First-principles data

| Compound | Space group | Case | Method | Remark | Result |
|---|---|---|---|---|---|
| monoclinic KNaIn2I4 | P2/m | neutral indium on the sodium site, 32-atom supercell, referenced to the pure elements | rMS-RPBEl | doubtful: it includes the strain energy of another functional's geometry | defect formation energy 1.8 eV |
| tetragonal Ba5Au2O8 | I4/mmm | - | PBEsol+D3(BJ) | doubtful: it includes the strain energy of another functional's geometry | heat of formation -2.2 eV per atom |
| rhombohedral NiCuSn6 | R-3 | cobalt-for-nickel substitution, 1 of 4 replaced | r2SCAN | - | electronic density of states near the Fermi level (within about 0.4 eV) 0.443 states/eV per atom |
| GaAl3As3Bi | R3m | - | r²SCAN+D3(BJ) | - | computed energy gap 0.7 eV |
| Zr3Ag | Pm-3n | - | vdW-DF2 | - | electronic density of states near the Fermi level (within about 0.4 eV) 1.290 states/eV per atom |
| rhombohedral Ti2Si2MoC5 | R3m | antimony-for-silicon substitution (site 2 of 2), 1 of 8 replaced | HSE06 | doubtful: it includes the strain energy of another functional's geometry | substitution energy E_sub 2.3 eV |
| TiPdIn | - | (10-10) film, about 8 Å thick, with Mg for the outermost In | HSE06 | - | vacuum work function 4.0 eV |
| tetragonal titanium orthosilicate | I4_1md | - | r2SCAN | - | B_0 262 GPa |
| L21 HfNi2Al | - | neutral aluminum on the nickel site, 32-atom supercell, referenced to the pure elements | LDA | - | defect formation energy 1.0 eV |
| kesterite CZGS | I-4 | hafnium-for-copper substitution (site 1 of 2), 1 of 10 replaced | MACE-MPA-0 (machine-learned potential) | doubtful | substitution energy E_sub -0.5 eV |
| orthorhombic NbVO5 | Pnma | ruthenium-for-niobium substitution, 1 of 4 replaced | DD-RSH-CAM | doubtful: the moment doesn't fit the electron count, so bands are partly filled on this k-mesh | computed widest DOS gap near the Fermi level E_F 0.676 eV; computed energy separation between the highest filled and lowest empty states 0.000 eV; cell spin magnetic moment 2 μ_B; maximum site-projected spin moment 1.318 μ_B |
| monoclinic SrCoTeO5 | C2/c | - | HISS | - | maximum site-projected spin moment 2.624 μ_B |